Simulation summary

rhombohedral Cd3Hg2SeTe4 in R3m
functional: PET-OMat-S (machine-learned potential)
formation enthalpy: -0.4 eV atom⁻¹